Simulation summary

HfSSe [No. 10], Zr substitutional on Hf (next to 4 S and 2 Se), under -3% of biaxial strain in the (100) plane ({0001} on the underlying hexagonal axes), 1 in 8 by LDA (remark: doubtful: it includes the strain energy of another functional's geometry) -> ΔE_sub 0.08 eV